HISS predicts that Pd substituting for Co (8-fold site) in Ru3Co3Ni2Al4 (P2/m) (11.1% Pd) has a density of states within about 0.4 eV of the Fermi level of 0.249 states/eV per atom, a spin polarisation near the Fermi level of -10.56 %, a net spin moment of the cell of 19.97 μB and a largest spin moment on one atom of 1.725 μB.

DFT-PBEsol gives Sb_Cr in WCr4Al (No. 216) (substitution level 1/16) a density of states within about 0.4 eV of the Fermi level of 0.674 states/eV per atom.

hybrid DFT (HSE06) gives Zn_Ag in Hf2AgCu (No. 99) (substitution level 1/8) a density of states within about 0.4 eV of the Fermi level of 0.408 states/eV per atom.

DFT-PBEsol predicts that Zr_Au^× in ZrAuIn (No. 194) (36-atom simulation cell) has a density of states within about 0.4 eV of the Fermi level of 0.539 states/eV per atom.

DFT-PBEsol gives Sc3Rh7P4 (No. 12) a density of states within about 0.4 eV of the Fermi level of 0.533 states/eV per atom.

DFT (r2SCAN) gives B_C (next to 4 Si) in Ta2TiSi2C5 (No. 156) (substitution level 1/15) a density of states within about 0.4 eV of the Fermi level of 0.248 states/eV per atom.

SCAN predicts that a neutral Sn interstitial in AgSnBi (F-43m) (24-atom cell) has a density of states within about 0.4 eV of the Fermi level of 0.353 states/eV per atom.

DFT-PBEsol gives neutral antisite vanadium on the Si sublattice (next to 2 Hf, 2 Si, 2 Ti and 2 V) in HfTi2VSi8 (No. 1) (36-atom simulation cell) a density of states within about 0.4 eV of the Fermi level of 0.426 states/eV per atom.

DFT-PBEsol gives Li_Cu in CuFeCoGe2 (No. 13) (substitution level 1/6) a density of states within about 0.4 eV of the Fermi level of 0.653 states/eV per atom.

hybrid DFT (HSE06) gives Ni_Si (3-fold site) in LaPtSi2 (No. 15) (substitution level 1/16) a density of states within about 0.4 eV of the Fermi level of 0.322 states/eV per atom.

DFT-PBEsol predicts that MgZr3Ir2NiGa2 (No. 38) has a density of states within about 0.4 eV of the Fermi level of 0.563 states/eV per atom.

DFT (r2SCAN) gives MgFe2 (No. 227) a density of states within about 0.4 eV of the Fermi level of 0.769 states/eV per atom, a spin polarisation near the Fermi level of -53.82 % and a largest spin moment on one atom of 2.746 μB.